DFT results

IrPt3Si4 (Pm, #6), ε_biax = -3% in the (001) plane by PBE → unit-cell parameter a 5.386 angstrom, length of lattice vector b 3.502 angstrom, unit-cell edge length c 6.195 angstrom, ρ_calc 12.65 g cm⁻³, average nearest-neighbour interatomic distance 2.412 angstrom, minimum distance from Pt to its nearest neighbors 2.400 angstrom
AlIn5P6 (Cm, #8), -1.5% strain applied along the [001] axis by r²SCAN → unit-cell parameter a 13.69 angstrom, length of lattice vector b 4.142 angstrom, unit-cell edge length c 11.49 angstrom, ρ_calc 4.419 g cm⁻³, average nearest-neighbour interatomic distance 2.486 angstrom, minimum distance from Al to its nearest neighbors 2.372 angstrom
Cr4P2Si5Zr4 (I4/mmm, #139) by PBE → unit-cell parameter a 13.23 angstrom, unit-cell edge length c 5.081 angstrom
CoFeNi2 (Cm, #8), ε_biax = +1% in the (001) plane by LDA → unit-cell parameter a 8.127 angstrom, length of lattice vector b 2.439 angstrom, unit-cell edge length c 4.232 angstrom, ρ_calc 9.342 g cm⁻³, average nearest-neighbour interatomic distance 2.424 angstrom, minimum distance from Fe to its nearest neighbors 2.434 angstrom
FeMnNi5Pt (Pmmm, #47) by PBEsol → unit-cell parameter a 3.558 angstrom, length of lattice vector b 5.057 angstrom, unit-cell edge length c 5.075 angstrom, ρ_calc 10.90 g cm⁻³, average nearest-neighbour interatomic distance 2.474 angstrom
HfPdSiW (Pmmm, #47), pressurized to 2.5 GPa by PBE → unit-cell parameter a 3.470 angstrom, length of lattice vector b 4.212 angstrom, unit-cell edge length c 4.360 angstrom, ρ_calc 12.95 g cm⁻³, average nearest-neighbour interatomic distance 2.729 angstrom, minimum distance from W to its nearest neighbors 2.729 angstrom
Si4TaTi (F222, #22), ε_biax = -1% in the (010) plane by r²SCAN → unit-cell parameter a 4.739 angstrom, length of lattice vector b 8.324 angstrom, unit-cell edge length c 8.502 angstrom, ρ_calc 6.755 g cm⁻³, average nearest-neighbour interatomic distance 2.512 angstrom, minimum distance from Si to its nearest neighbors 2.490 angstrom
CoNiO4Rb3 (Cmcm, #63) by PBE+U → unit-cell parameter a 6.339 angstrom, length of lattice vector b 9.636 angstrom, unit-cell edge length c 10.89 angstrom
CoAg3 (Pmm2), +1.5% uniaxial strain along [100] by PBEsol → unit-cell parameter a 2.770 angstrom, length of lattice vector b 4.569 angstrom, unit-cell edge length c 4.833 angstrom, ρ_calc 10.38 g cm⁻³, average nearest-neighbour interatomic distance 2.752 angstrom, minimum distance from Co to its nearest neighbors 2.770 angstrom
NaMnO2 (sodium manganese dioxide) (P-1, #2), +0.5% strain applied along the [001] axis by PBE → unit-cell parameter a 2.851 angstrom, length of lattice vector b 3.259 angstrom, unit-cell edge length c 5.603 angstrom, ρ_calc 4.043 g cm⁻³, average nearest-neighbour interatomic distance 2.031 angstrom, minimum distance from O to its nearest neighbors 1.918 angstrom; vs experiment: unstrained NaMnO2 (β, Pmmn): density 4.2 g/cm³
beta-quartz GeO2 (P6222), at 3 GPa by LDA → unit-cell parameter a 5.252 angstrom, unit-cell edge length c 5.931 angstrom, ρ_calc 3.678 g cm⁻³, average nearest-neighbour interatomic distance 1.731 angstrom, minimum distance from O to its nearest neighbors 1.731 angstrom, distance from O to its farthest first-shell neighbor 1.731 angstrom; vs experiment: GeO2 (phase not stated) at ambient pressure: density 4.228 g/cm³ (298 K)
HfO4Sn (Pmma, #51), ε_biax = -1.5% in the (100) plane by r²SCAN → unit-cell parameter a 4.040 angstrom, length of lattice vector b 6.360 angstrom, unit-cell edge length c 9.306 angstrom, ρ_calc 5.017 g cm⁻³, average nearest-neighbour interatomic distance 1.957 angstrom, minimum distance from Sn to its nearest neighbors 1.907 angstrom
Br6Cu2Mn, atomically thin sheet by PBE → unit-cell parameter a 6.716 angstrom, average nearest-neighbour interatomic distance 2.373 angstrom, distance between the outermost atomic planes 2.981 angstrom, minimum distance from Br to its nearest neighbors 2.355 angstrom, distance from Br to its farthest first-shell neighbor 2.515 angstrom
CoGe2Ni3Si2 (P4mm, #99), +1.6% strain applied along the [001] axis by PBEsol → unit-cell parameter a 4.465 angstrom, unit-cell edge length c 4.837 angstrom, ρ_calc 7.516 g cm⁻³, average nearest-neighbour interatomic distance 2.371 angstrom, minimum distance from Ni to its nearest neighbors 2.334 angstrom, distance from Ni to its farthest first-shell neighbor 2.730 angstrom
MoSe2Te2W (Pm, #6), -2% strain applied along the [100] axis by rev-vdW-DF2 → unit-cell parameter a 5.957 angstrom, length of lattice vector b 3.414 angstrom, unit-cell edge length c 13.71 angstrom, ρ_calc 8.252 g cm⁻³, average nearest-neighbour interatomic distance 2.639 angstrom, minimum distance from Se to its nearest neighbors 2.538 angstrom
AlAs4GaIn2 (R3m, #160), -1.5% strain applied along the [0001] axis by LDA → unit-cell parameter a 4.141 angstrom, unit-cell edge length c 39.86 angstrom, ρ_calc 5.269 g cm⁻³, average nearest-neighbour interatomic distance 2.483 angstrom, minimum distance from Al to its nearest neighbors 2.431 angstrom, distance from Al to its farthest first-shell neighbor 2.491 angstrom